Simulation summary

Q: What does LDA give for Ti2TaAl3 [Cmmm, orthorhombic]?
A: The DOS near E_F (about ±0.2 eV) is 0.665 states/eV per atom.

Q: What does vdW-DF give for Ca3Ru2Au [P4/mmm, tetragonal]?
A: The DOS near E_F (about ±0.2 eV) is 0.830 states/eV per atom, the spin polarisation near the Fermi level is -19.64 % and the maximum spin magnetic moment on a single atom is 0.898 μB.